Calculated properties

Calculations on a (110) slab of Ni₃CoB₂ (space group Fmm2, orthorhombic) (5.4 Å thin film) with PBE yield a work function Φ of 4.81 eV. Calculations on a (010) thin film of Ga (elemental gallium) (t ≈ 12 Å, outermost Ga atoms replaced with As) with PBE yield a work function Φ of 4.62 eV. With PBE, we obtain for the (0001) surface of corundum-type Ti2O3 (space group R-3c) (9.3 Å film) a work function Φ of 2.98 eV. In the lab, Ti2O3 (R-3c) shows a work function of 3.9 eV (single crystal, (10-12) face, UHV cleaved). With PBE, we obtain for a (001) slab of Ni₄Mo (space group I4/m, tetragonal) (5.3 Å thin film) a work function Φ of 4.68 eV. Calculations on a (112̄0) slab of TaAlCSi (space group R3m, rhombohedral) (6.1 Å thin film) with PBE yield a work function Φ of 4.06 eV. Calculations on a (001) slab of B11 AgZr (space group P4/nmm, tetragonal) (6.5 Å thin film) with rev-vdW-DF2 yield a work function Φ of 4.17 eV. Calculations on a (100) slab of NiPdGeSi (space group Pmn2₁, orthorhombic) (10.3 Å thin film) with PBEsol yield a work function Φ of 4.66 eV. Calculations on a (110) slab of AlCuCoTi (space group P4mm, tetragonal) (9.9 Å thin film) with RPBE yield a work function Φ of 3.80 eV. Calculations on the (110) surface of rock-salt TiC (space group Fm-3m) (9.2 Å film) with PBE yield a work function Φ of 3.77 eV. In experiments on it, the work function is 3.7 eV ((110) face). Calculations on a two-dimensional (2D) nanosheet of TaSe₂ (tantalum(IV) selenide) with PBEsol yield a work function Φ of 5.46 eV. With PBE, we obtain for a (010) slab of NbTaVC₃ (space group Imm2, orthorhombic) (6.6 Å thin film) a work function Φ of 3.69 eV. With PBEsol, we obtain for a (010) slab of MoW₂ (space group Fmmm, orthorhombic) (4.5 Å thin film) a work function Φ of 4.61 eV.